DFT results

formula; space group; case; method; result; measured
Se; R-3; -; r2SCAN+D3(BJ); "crystal density 4.808 g/cm3; average nearest-neighbor distance 2.368 angstrom; unit-cell parameter a 11.25 angstrom; minimum Se–neighbor distance d_min 2.368 angstrom"; density = 4.71 g/cm³ (rhombohedral Se6 (cyclohexaselenium), 293 K, X-ray density, X-ray diffraction), a = 11.362, c = 4.429 Å (rhombohedral Se6 (cyclohexaselenium), 293 K, X-ray diffraction)
orthorhombic tridymite (SiO2); C2221; -0.75% biaxial strain in the (001) plane; GGA-PBEsol; "lowest zone-center optical phonon frequency (negative if imaginary) 43.95 cm⁻¹; mean clamped-ion dielectric constant 2.233; mean long-wavelength refractive index 1.494"; "unstrained SiO2 (amorphous): electronic permittivity = 2.13; unstrained SiO2 (quartz, P3121): refractive index = 1.544 (optical frequencies)"